HSE06 gives Li4RhSiO6 (C2) a sizes of the largest moments within atomic spheres (Rh) of 0.56 μB and a sizes of the largest moments within atomic spheres (O) of 0.11 μB.

HSE06 gives Ba2Co9O14 (R-3) a sizes of the largest moments within atomic spheres (Co) of 2.60 μB.

HSE06 predicts that NiInZrS3 (P21/m) has a sizes of the largest moments within atomic spheres (Ni) of 0.95 μB.

HSE06 gives SrCuO2 (Cmcm) a sizes of the largest moments within atomic spheres (Cu) of 0.66 μB.

HSE06 gives CsEuMnO3 (Cmcm) a sizes of the largest moments within atomic spheres (Eu) of 5.94 μB and a sizes of the largest moments within atomic spheres (Mn) of 3.80 μB.

HSE06 gives K3ZnNp2O9 (P-3m1) a sizes of the largest moments within atomic spheres (Np) of 0.99 μB.

HSE06 predicts that Ca2IrO4 (Pbca) has a sizes of the largest moments within atomic spheres (Ir) of 0.46 μB and a sizes of the largest moments within atomic spheres (O) of 0.11 μB.

When CoSO4 (β, Pnma) is measured, the ordered moment is 3.8 μB (for Co, 4.2 K). HSE06 gives cobalt sulfate (I-4) a sizes of the largest moments within atomic spheres (Co) of 2.55 μB.

HSE06 gives Ag4HgF12 (Immm) a sizes of the largest moments within atomic spheres (Ag) of 0.73 μB and a sizes of the largest moments within atomic spheres (F) of 0.15 μB.

HSE06 predicts that CsSn2VF8 (P-1) has a sizes of the largest moments within atomic spheres (V) of 1.54 μB.

HSE06 predicts that Tl2NiPdCl6 (Fm-3m) has a sizes of the largest moments within atomic spheres (Ni) of 1.58 μB and a sizes of the largest moments within atomic spheres (Pd) of 1.22 μB.

HSE06 gives CuC10N4H4S4Cl2 (P-1) a sizes of the largest moments within atomic spheres (Cu) of 0.69 μB.

HSE06 gives C10H12CuN6S2 (P21/c) a sizes of the largest moments within atomic spheres (Cu) of 0.74 μB.

HSE06 gives Nb7O13 (P-1) a sizes of the largest moments within atomic spheres (Nb) of 0.49 μB.

HSE06 predicts that CsRbPaO4 (I4mm) has a sizes of the largest moments within atomic spheres (O) of 0.33 μB and a sizes of the largest moments within atomic spheres (Pa) of 0.12 μB.

HSE06 gives C9H6Cu3O9 (P21/m) a sizes of the largest moments within atomic spheres (Cu) of 0.77 μB.